Calculated properties

HSE gives the complex formed by a Cl atom occupying an O lattice site and a F atom occupying an O lattice site (ClO–FO) in sapphire (Al2O3) (charge +1, spin 1/2, about C1 symmetry, nucleus: O with 4 Al at 1.85 to 1.98 Å, 1.85 Å from the atom with the most spin) (remark: this charge is never the stable one) a spin-up minus spin-down p occupation in the atom's PAW sphere of 0.015 electrons. rev-vdW-DF2 predicts that a bilayer of GaSe-type Ga2SSe (S-Ga-Ga-Se from the bottom) on GaS in AbbA CaaC stacking (site order bottom to top, uppercase = anion, coherently strained layers) (remark: not checked against measurements; sensitive to the choice of valence shells) has an energy difference ΔE from the AbbA BccB stacking order of 0.25 meV per unit cell and a distance from the top atomic plane of the lower layer to the bottom atomic plane of the upper layer of 3.111 Å. r²SCAN predicts that an O atom (bonded to 1 In and 2 Ga; 2.80 Å from the defect) at an O vacancy (charge 0; the missing O was bonded to 3 Ga; nearest metals Ga at 1.6 Å, Ga at 2.0 Å, Ga at 2.1 Å, In at 3.3 Å and Ga at 3.4 Å) in amorphous In-Ga oxide (In:Ga = 1:2) (remark: not checked against measurements; a learned potential made the glass; includes a lasting rearrangement of the glass; with the core hole its sign may differ) has an initial-state ΔBE(O 1s) vs. the O mean in the defect-free film of 0.42 eV and an O 1s BE shift (initial state only, same atom, defective minus pristine) of -0.06 eV. r2SCAN+rVV10 on rescaled r2SCAN geometries predicts that vacancy-trapped carbon in Os [#194] (remark: not checked against measurements) has a base-10 logarithm of the number of vacancies per host atom needed to bind half of the carbon atoms at 100 °C of -26.5, a base-10 logarithm of the number of vacancies per host atom needed to bind half of the carbon atoms at 400 °C of -15.1 and a base-10 logarithm of the number of vacancies per host atom needed to bind half of the carbon atoms at 800 °C of -9.9. r2SCAN on HSE06 geometries gives B on C's site next to Ge on C's site in C [Fd-3m] (charge 0, spin 1/2, about C3v symmetry, nucleus: C with 1 B at 1.54 Å and 3 C at 1.54 Å, 1.54 Å from the atom with the most spin, mean of 3 alike) (remark: in a test radical the isotropic part was over 25% off the all-electron value) an isotropic HFCC for ¹³C of 1.97 MHz and an anisotropic ¹³C HFC A_aniso (A∥ = A_iso + 2A_aniso) of 5.18 MHz. harmonic transition-state theory on RPBE//rev-vdW-DF2 predicts that the reaction Ni(tmeda)Cl2* → Ni(tmeda)Cl* + Cl* on Ni/Si-terminated NiSi(111) precovered with 2.6 Si per nm² (1.54 nm² cell, tmeda: tetramethylethylenediamine) (remark: an adsorbed state may be short-lived; the surface itself rearranges; may be too fast, as any rise to the separated fragments isn't counted; may be bound too weakly, as this method favours another spin; further bonds break past the saddle) has a log10(k_f/s⁻¹) at 200 °C of 8.5, a log10(k_f/s⁻¹) at 300 °C of 9.2 and a log10(k_f/s⁻¹) at 400 °C of 9.6. HSE06 ΔSCF gives an O atom (bonded to 4 Hf at 2.11 to 2.59 Å; 4.5 Å from the defect's centre; 3.4 Å into the amorphous HfO2 from the other interface) at an O vacancy (charge +1; spin moment 1 μB; 4.1 Å into the amorphous HfO2 from the interface) in a stack of amorphous Al2O3 capped with amorphous HfO2 (remark: atoms' shifts narrowly missed their lab check; one small model of the interface; the mean of any spin-split line; includes a wider rearrangement of the stack) an O 1s CLS vs. the same atom with the defect absent of 0.23 eV. RPBE on r2SCAN+rVV10 geometries gives a RuAl(110)/FE-Hf0.5Zr0.5O2(001) (Pca2_1)/RuAl(110) junction at zero bias (short circuit) (8 cation layers thick, ordered alloy, CsCl-type RuAl strained to match the film, abrupt interfaces, single domain, polarization relative to cubic fluorite) (remark: the same calculation in r2SCAN+rVV10 missed its lab check; includes any change in the interface's bonding) a switching-induced shift of the electron injection barrier (P away from minus toward the electrode) of -0.06 eV. r²SCAN predicts that Co at the Σ9 symmetric tilt GB in fcc Ir with boundary plane (221) and tilt axis [1-10] (1.13 at/nm² of solute) (remark: this method missed its lab check) has a lowest segregation energy E_seg,min with respect to the most stable solute site in bulk Ir (negative if bound) of -0.11 eV. HSE predicts that interstitial Hf (Hf_i) diffusion in cubic BAs (path: the lowest for long-range travel, charge 0) (remark: not checked against measurements) has a minimum eigenvalue of ΔP_ij = P_ij(saddle) − ⟨P_ij(ground state)⟩, averaged over orientations, P being the elastic dipole tensor (positive for expansion) of -1.4 eV, a middle principal value of the elastic dipole difference between the transition state and the orientational average of the ground state, positive for expansion of 2.0 eV and a max. principal value of the migration dipole tensor, transition state minus orientational average of the ground state (> 0 for expansion) of 18.9 eV. rev-vdW-DF2 predicts that the reaction CH2CCH2* → CH2CCH* + H* on Al/Cu-terminated η2-CuAl(001) (axes b < c < a) (remark: not checked against measurements) has a reaction energy for separately adsorbed reactants and products of 0.84 eV. r²SCAN gives an O atom (bonded to 3 Ga; 2.46 Å from the defect) at an O vacancy (charge 0; the missing O was bonded to 3 Ga; nearest metals Ga at 1.5 Å, Ga at 1.7 Å, Ga at 2.9 Å, Ga at 3.0 Å and Zn at 3.5 Å) in amorphous Ga-Zn-O with Ga:Zn = 5:1 (remark: not checked against measurements; a learned potential made the glass; with the core hole its sign may differ) an initial-state ΔBE(O 1s) vs. the O mean in the defect-free film of 0.47 eV and an O 1s BE shift (initial state only, same atom, defective minus pristine) of -0.12 eV. ωB97M-V//r2SCAN+rVV10 gives the ligand transfer F* + AlH(CH3)2 → H* + AlF(CH3)2, which hands H to a top Al atom (originally bonded to 4 F and 2 O) on amorphous AlOF model (1.39 nm² supercell) (remark: r2SCAN+rVV10 missed its lab check on barriers; a higher saddle may lie on the way; a lower path may exist; a more strongly bound state lies off this path; one site of one small amorphous model; the barrier may be largely the molecule's release from another site; the ligand ends on another atom; the saddle may be that of another motion; the starting site has a lower form) an E_a,overall (largest rise from any state to a later one, incl. desorption) of 2.06 eV. HSE predicts that a Ta atom occupying a Ga lattice site (TaGa) in zinc-blende GaAs (lowest-energy structure taken separately for each charge) has a formation enthalpy change ΔH_f of the defect (q = +2, E_F = E_VBM) at -1.5% hydrostatic volumetric strain of 82 meV, a formation enthalpy change ΔH_f of the defect (q = +2, E_F = E_VBM) at +1.5% hydrostatic volumetric strain of -78 meV, a ΔE_f at -2% biaxial strain in the (001) plane, lowest-energy defect orientation, q = +2, E_F = E_VBM of 269 meV, a ΔE_f at +2% biaxial strain in the (001) plane, lowest-energy defect orientation, q = +2, E_F = E_VBM of 143 meV, a formation energy at -1% strain under [110] uniaxial stress relative to the unstrained crystal, charge state +2, energetically most favourable orientation, Fermi level at the valence band maximum of 145 meV and a formation energy at +1% strain under [110] uniaxial stress relative to the unstrained crystal, charge state +2, energetically most favourable orientation, Fermi level at the valence band maximum of 35 meV. a mean-field microkinetic model on r2SCAN+rVV10//rev-vdW-DF2 (worse than guessing on published processes) gives (0001)-oriented Co coated with Co by thermal ALD (CoCp2, then CH3OH) (doses: 10 Pa for 2 s then 100 Pa for 10 s, with 5 s purges) (remark: this model missed its lab check; the model has no sink for the precursor's carbon, so any that stays limits growth; saturation is unsure, as dense layers rebuild the surface; no growth of Co, with solid C favoured; that may be false, as this functional puts deposition too far uphill) a net areal density of Co atoms added per cycle at 100 °C of 0.00 atoms/nm², a net areal density of Co atoms added per cycle at 200 °C of 0.00 atoms/nm², a net areal density of Co atoms added per cycle at 300 °C of 0.00 atoms/nm² and a net areal density of Co atoms added per cycle at 400 °C of 0.00 atoms/nm². r²SCAN gives InN [#186] (hexagonal wurtzite, shear plane (0001), shear direction [1-100], cell otherwise free to deform) a min. phonon freq. (28% shear strain, small-supercell q-points, excl. Γ acoustic modes, imaginary if < 0) of 1.26 THz.